Calculated properties

Task: estimate the RPBE result for a Ga dangling bond (backed by three N) near the interface of HfO2 on GaN(0001) (0.7 Å into the GaN from interface 1, the Ga face, (0001), of GaN against HfO2, total charge 0, reaction: Ga• + HF → Ga-F + H) (remark: one path at one site in one model; the released atom ends up bonded, not free; not checked against measurements).
Answer: forward barrier height 0.78 eV

Task: estimate the LAK on r2SCAN geometries result for an O atom (bonded to 2 Ga and 1 Zn; 3.98 Å from the defect) at an O vacancy holding two H (charge 0; as two H on metals; the missing O was bonded to 1 In, 1 Ga and 1 Zn; nearest metals Ga at 1.7 Å, Zn at 2.1 Å, In at 2.3 Å, Ga at 3.3 Å and Ga at 3.7 Å) in amorphous indium gallium zinc oxide with an atomic ratio of In:Ga:Zn = 1:4:1 (remark: such values missed their lab check; a learned potential made the glass; the sign means little, as η is near 1).
Answer: C_Q (e²qQ/h) of ¹⁷O 5.10 MHz